First-principles data

According to r2SCAN, TlSr3RhO6 in R-3c, no. 167 has a first-neighbor distance r(Rh–O) of 2.06 Å, a first-neighbor distance r(Tl–O) of 2.32 Å and a first-neighbor distance r(Sr–O) of 2.56 Å.